DFT results

PdPt5 (P-6m2)
functional: GGA-PBEsol
remark: doubtful: it includes the strain energy of another functional's geometry
formation enthalpy: 0.1 eV per atom

VTiSi2 (Cmmm), +1.5% uniaxial strain along [001]
functional: LDA
average DOS within approximately ±0.2 eV of the Fermi level: 0.639 states/eV per atom
strain energy: 1.388 meV atom⁻¹
stress along the uniaxial loading direction (positive for tension): 2.151 GPa

Mn2NCl (P3m1), under biaxial strain of +1.2% in the (0001) plane
functional: GGA-PBE
length of lattice vector a: 3.211 Å
unit-cell edge length c: 6.083 Å
ρ: 4.870 g cm⁻³
average nearest-neighbor distance ⟨d_NN⟩: 2.006 Å
shortest Cl–X distance (X in the first shell): 2.443 Å
distance from Cl to its farthest first-shell neighbor: 2.495 Å

RhIrO4 (Cmmm), under biaxial strain of +1% in the (100) plane
functional: PW91
average DOS within approximately ±0.2 eV of the Fermi level: 0.546 states/eV per atom
strain energy: 3.922 meV atom⁻¹
average in-plane stress (tensile positive): 5.817 GPa

Na2Fe3PdO6 (R-3m)
functional: PBE+U
computed band gap on the k-point mesh, which may exceed the true gap (0 if below 0.1 eV): 0.93 eV

CdSnPSb (R3m), at 2 GPa
functional: GGA-PBEsol
volume change: -3.680 %

InAlAs2 (P3m1)
functional: HSE06@PBE
computed energy band gap: 1.3 eV

Cd4ZnTe5 (Cm), -1% biaxial strain in the (001) plane
functional: MACE-MPA-0 (machine-learned potential)
average volume per atom: 35 Å3/atom